Compound & Case & Method & Remark & Result \\
\hline
elementary step CHNH* + * → CH* + NH* on Mo(321) & - & optB88-vdW//rev-vdW-DF2 & the same calculation in rev-vdW-DF2 missed its lab check & ETS − EIS, with the adsorbed reactant as initial state 0.57 eV \\
reaction H2* → 2 H* on Ru(0001) precovered with 1.3 dmpd per nm² & 1.59 nm² cell, dmpd: 2,4-dimethylpentadienyl & optB88-vdW//rev-vdW-DF2 & the same calculation in rev-vdW-DF2 missed its lab check on clean surfaces' barriers & ETS − EIS, with the adsorbed reactant as initial state 0.17 eV; transition-state energy relative to the separately adsorbed products 0.71 eV; apparent activation barrier, referenced to the gas-phase reactant -0.30 eV \\
elementary step CHCHCO* + * → C2H2* + CO* on Rh(211) & - & r2SCAN+rVV10//rev-vdW-DF2 & the same calculation in rev-vdW-DF2 missed its lab check; the slab's lower magnetic state isn't used & ETS − EIS, with the adsorbed reactant as initial state 0.43 eV \\
bond scission of adsorbed CH3CH2CHC that gives CH3CHCHC* and H* on iridium (111) & - & r2SCAN+rVV10//rev-vdW-DF2 & the same calculation in rev-vdW-DF2 missed its lab check & ETS − EIS, with the adsorbed reactant as initial state 0.73 eV \\